DFT results

The (0001) surface of PdRh2NiY4 (R-3m, #166) (spin-paired calculation) was studied in GGA-PBEsol, where its surface energy per unit area equals 1.3 J/m².